Calculations on Zr2PSeS (space group P2/m) with rVV10 yield an E_form of -1.43 eV/atom. With r2SCAN+rVV10, we obtain for tetragonal AlAuS₂ (space group P4₂/m) (remark: doubtful: it includes the strain energy of another functional's geometry) an E_form of -0.79 eV/atom. With BEEF-vdW, we obtain for tetragonal TiHf₂C₃ (space group I4/mmm) an E_form of -0.92 eV/atom. Calculations on monoclinic Ga₂In₂S₂TeSe (space group Pm) with DFT-LDA yield an E_form of -0.49 eV/atom. Calculations on monoclinic ScOBr (space group C2/m) with vdW-DF2 yield an E_form of -3.11 eV/atom. Calculations on orthorhombic AlGe (space group Cmc2₁) with HSE (remark: doubtful: it includes the strain energy of another functional's geometry) yield an E_form of 0.06 eV/atom. Calculations on trigonal Zn₂AlFe₉ (space group P-3m1) with GGA-PBEsol yield an E_form of -0.03 eV/atom. With TM, we obtain for tetragonal InCa₄ (space group I4/m) an E_form of -0.18 eV/atom. Calculations on monoclinic SnHgCu₂S₂Se₂ (space group C2) with HSE yield an E_form of -0.40 eV/atom. With GGA-PBEsol, we obtain for La2SnSe (space group R-3m) an E_form of -1.36 eV/atom. Calculations on tetragonal Bi₂Cd₄O (space group I4/mmm) with HSE yield an E_form of -0.15 eV/atom. With PET-OMat-S (machine-learned potential), we obtain for CaAuZn2Ge (space group I4mm) an E_form of -0.47 eV/atom. Calculations on cubic WSrO₃ (space group Pm-3m) with HSE yield an E_form of -2.31 eV/atom. Calculations on rhombohedral Cd₃Hg₂S₂Te₃ (space group R3m) with DFT-LDA (remark: doubtful: it includes the strain energy of another functional's geometry) yield an E_form of -0.31 eV/atom. With r²SCAN, we obtain for trigonal Ta₂LuK₃O₈ (space group P-3m1) an E_form of -2.90 eV/atom. With PET-OMAD-S (machine-learned potential), we obtain for monoclinic Zn₄SnTe₂Se₃ (space group Cm) an E_form of -0.44 eV/atom.